With r2SCAN+U, we obtain for FePdTeO6 (P42nm) a net moment of 0.4 μB/atom.
Calculations on K3ReCl2F6 (C2/m) with r2SCAN shifted to the HSE06 gap yield an onset of direct absorption at 10 per μm of 2.03 eV and an efficiency of an ideal solar cell 0.5 μm thick by direct absorption of 6.2 %.
With r2SCAN, we obtain for Pd2Pt3Au (C2/m) a states at the Fermi level of 1.53 per eV per atom.
With r2SCAN, we obtain for Ti2Ni3In2 (R-3m) a resistivity times mean free path along worst axis of 42.5 ×10⁻¹⁶ Ω m².
Calculations on AgZnF6 (R-3) with r2SCAN yield an energy above hull of 2 meV/atom, a cohesive energy of 2.77 eV/atom and a density of 4.67 g/cm³.
With r2SCAN+U, we obtain for MgNiF4 (I41md) a mean electron mass of 4.80 m_e.
With r2SCAN, we obtain for SrCa3Pb2 (Pmc21) an electrons per atom (filled shells, Pb 6s) of 1.8, a band centre from the valence band top (filled shells, Pb 6s) of -8.16 eV, an electrons per atom (filled shells, Pb 6p) of 4.5 and a band centre from the valence band top (filled shells, Pb 6p) of -1.23 eV.
With r2SCAN+rVV10, we obtain for Cs2ZnCrS4 (Fddd) a Curie Weiss temperature of -9.1 K.